DFT results

PBEsol predicts that A15 SiW$_{3}$ (space group Pm$\bar{3}$n, #223) has an isotropic Poisson ratio (VRH) of 0.284, a polycrystalline longitudinal elastic wave velocity v$_{l}$ of 5.506 km s⁻¹, a v$_{t}$ (polycrystal) of 3.024 km s⁻¹ and a Debye temperature derived from elastic moduli of 409.7 K.